crystal & space group & system & functional & remark & result \\
\hline
rhombohedral ordered Ge0.7Si0.3 & R3m, No. 160 & neutral Ge antisite on the Si site (Ge_Si) (site 2 of 3), 30-atom cell, Si-rich growth conditions & DFT (LDA) & - & formation energy -0.07 eV \\
monoclinic In6Se3Te2S & Cm, No. 8 & isolated sheet, layer number N = 1 & PBE+D3(BJ) & doubtful & ionization energy 5.71 eV \\